Crystal; Space group; System; Method; Remark; Result
Mg₄O₅Sr; C2/m, monoclinic; -; DSH+SOC; -; calculated band-gap energy 6.79 eV
Hf₂MnPd; Fm3̄m, cubic; -; DFT-LDA; without LO-TO splitting; maximum zone-center phonon frequency (no LO-TO splitting) 192 cm⁻¹
CdS₄TeZn₄; R3m, rhombohedral; -; DFT (PBEsol); without LO-TO splitting; maximum zone-center phonon frequency (no LO-TO splitting) 333 cm⁻¹
AlBP₂; Pmn2₁, orthorhombic; under uniaxial strain of +2.25% in the [100] direction; PET-OMat-S (machine-learned potential); -; "strain-induced change in total energy 4.464 meV per atom; tension-positive uniaxial stress 3.956 GPa"
AlGaO₂; R3̄m, rhombohedral; -; r2SCAN meta-GGA; -; average volume per atom 10.3 Å³/atom
Hg4ZnSe2Te3; R3m; -1% biaxial strain in the (11-20) plane; r2SCAN meta-GGA; -; "unit cell dimension c 54.46 angstrom; calculated density 7.452 g/cm3; nearest-neighbor distance averaged over all atoms 2.700 angstrom; minimum first-shell coordination distance d_min of Hg 2.646 angstrom; distance from mercury to the furthest atom in its first coordination sphere 2.799 angstrom; ε⊥ (normal to the (112̄0) plane) 1.058 %"
Ag₂BaS₄Si; I4̄2m, tetragonal; -; AM05; -; harmonic average of the effective mass of holes over crystal directions 0.508 m_e
As₂BaGa₂O₇; R32, rhombohedral; -; HSE06 hybrid DFT; -; calculated band-gap energy 5.42 eV
LiYTe2; I41/amd; -; mBEEF; -; average volume per atom 29.2 Å³/atom
Sr4PBiO; I4mm; -; DD-r2SCANH; -; calculated band-gap energy 2.11 eV
Heusler AlCu₂Ti; -; (001)-plane biaxial strain: +1.6%; r2SCAN meta-GGA; without LO-TO splitting; maximum zone-center phonon frequency (no LO-TO splitting) 309 cm⁻¹
Ag₂Ba₂Br₅I; Cm, monoclinic; -; HISS; doubtful: it includes the strain energy of another functional's geometry; E_mix (ref. BaAgI₃ and BaAgBr₃, both C2/m) 7.120 meV per atom
Ti3HfCu2; P4/mmm; -; DFT (PBEsol); -; incompressibility 129 GPa
AsB₂GaN₂; P3m1, trigonal; -; rVV10; -; formation energy -0.05 eV atom⁻¹
Ga₂HgSe₂; R3̄m, rhombohedral; -; r2SCAN meta-GGA; -; electron effective mass 0.16 m_e
CdNaPSe₄; I4̄, tetragonal; at the lattice parameters of NaCdPS₄; mBJ; -; calculated band-gap energy 2.54 eV
AgBiSr; P6₃mc, hexagonal; -; r2SCAN meta-GGA; -; formation energy -0.72 eV atom⁻¹
MgSe₂Zn; R3m, rhombohedral; -; DFT (PBEsol); -; ε(0) 8.8
Sn4O2F2IBr; Cmm2; -; DFT (PBEsol); -; "speed of sound (shear waves, polycrystal) 1.686 km/s; θD from elastic constants 204.6 K"
PbSeSnTe; Amm2, orthorhombic; -; r2SCAN+rVV10; -; "cell length a 4.477 angstrom; cell parameter along the b axis 4.401 angstrom; unit cell dimension c 12.21 angstrom; calculated density 7.354 g/cm3; nearest-neighbor distance averaged over all atoms 2.865 angstrom; minimum first-shell coordination distance d_min of Se 2.674 angstrom"
MgS₂Zn; P4̄m2, tetragonal; (001)-plane biaxial strain: -1%; OFR2; -; "strain-induced change in total energy 0.638 meV per atom; average in-plane stress (tensile positive) -0.765 GPa"
Cl₅CsRb₄; Immm, orthorhombic; -; PET-OMAD-S (machine-learned potential); -; incompressibility 16 GPa
Zn3GeN; Pm-3m; -; r2SCAN+SOC; -; average volume per atom 14.1 Å³/atom
1T-PdSe₂; -; shear strain of +0.75% between the [0001] and [11̄00] directions; PET-OMat-S (machine-learned potential); -; lowest zone-centre optic mode frequency (negative when imaginary) 119.0 cm⁻¹
BiSeO; I4/mmm; +2% uniaxial strain along [001]; PBEsol+D3; -; "strain-induced change in total energy 2.580 meV per atom; tension-positive uniaxial stress 2.024 GPa"
BCd₂Cl₂O₃Rb; R32, rhombohedral; -; r2SCAN meta-GGA; -; formation energy -1.87 eV atom⁻¹
AlAsGa₃Sb₃; P3m1, trigonal; under uniaxial strain of -2% in the [112̄0] direction; PET-OMAD-S (machine-learned potential); -; "strain-induced change in total energy 2.738 meV per atom; tension-positive uniaxial stress -1.592 GPa"
AuCNiY₂; P4/mmm, tetragonal; at the lattice parameters of Y₂NiCuC; HSE06 hybrid DFT; -; calculated band-gap energy 0.00 eV
Cd₅SSeTe₃; R3m, rhombohedral; under uniaxial strain of +0.8% in the [0001] direction; DFT (PBEsol); -; average volume per atom 31.0 Å³/atom
TaV₂; I4/mmm, tetragonal; -; HSE06 hybrid DFT; -; "near-Fermi-level density of states (DOS, window half-width ≈ 0.2 eV) 1.034 states/eV per atom; mean Fermi speed 4.228 10⁵ m/s"
RbTeTl; R3m, rhombohedral; -; PBE0; -; calculated band-gap energy 2.56 eV
Ru₃SiZn₂; Cmmm, orthorhombic; -; r2SCAN+rVV10; -; near-Fermi-level density of states (DOS, window half-width ≈ 0.2 eV) 0.920 states/eV per atom